{"formula": "zinc-blende gallium(III) phosphide", "sg": "#216", "case": "nearest-neighbor O_P–O_P pair, charge +2, C2v symmetry, local vibrational mode: the 2nd highest of 6 found about its light atoms, shared by the defect's O and O", "xc": "HSE06 at r²SCAN's lattice", "harmonic frequency calculated in the 64-atom host supercell with one k-point [cm^-1]": 432}